Within PET-OMat-S (machine-learned potential), ZnNi3V2 [No. 123] is found to have an enthalpy of formation of -0.21 eV per atom.

SnIn2Cu4Ca [No. 166] was studied in DFT (PBEsol), where its enthalpy of formation equals -0.05 eV per atom.

TaPt7 [C2/m] was studied in r2SCAN meta-GGA, where its enthalpy of formation equals -0.44 eV per atom.

Within DFT (PBEsol), TaV5 [No. 189] is found to have an enthalpy of formation of 0.30 eV per atom.

Within DFT (PBEsol), PuPb [Cmmm] (remark: doubtful) is found to have an enthalpy of formation of -0.36 eV per atom.

Within SevenNet-l3i5 (machine-learned potential), LiKRbSb [No. 187] is found to have an enthalpy of formation of -0.47 eV per atom.

NiRuTi2Sb2 [No. 122] was studied in r2SCAN meta-GGA, where its enthalpy of formation equals -0.70 eV per atom.

Within SevenNet-0 (machine-learned potential), LiNbO3-type magnesium metatitanate [No. 161] is found to have an enthalpy of formation of -2.97 eV per atom. In the lab, MgTiO3 (R-3) shows a formation enthalpy of -1571.1 kJ/mol (298 K).